Calculated properties

Crystal; Symmetry; Case; Functional; Remark; Result
C6H2B2Cl2Se4; P-1; -; rev-vdW-DF2; -; average volume per atom 19 Å³ per atom
MgHg2STe2; Cm; -; GGA-PBEsol; doubtful: the gap is so narrow that the bands may be crossed or inverted; calculated smallest direct gap 0.054 eV
Pb2CaB6O12; R-3; -; GGA-PBEsol; -; average volume per atom 12 Å³ per atom
MgVN2; R-3m; spins ferromagnetic; LDA; -; magnetic moment 0.0 μB/atom
MgCd4Zn3Te8; P3m1; -; LDA; doubtful: it includes the strain energy of another functional's geometry; ΔHf -0.3 eV atom⁻¹
Co2PdSe4; P1; P1 order; HSE06; doubtful: it includes the strain energy of another functional's geometry; energy per atom referenced to the C2/m atomic arrangement 36.66 meV atom⁻¹
LaMnNP; P4/nmm; +3% biaxial strain in the (001) plane; GGA-PBEsol; -; ε⊥ (normal to the (001) plane) -3.198 %
C10H9BrClNO2; P2_1; -; LDA; -; calculated smallest direct gap 3.836 eV